Q: What does EAM (force field) give for a (100)-oriented surface of AlCuNi₂ (I4̄m2, no. 119) (t_film = 3.6 Å)?
A: The surface energy per unit area is 1.5 J/m2.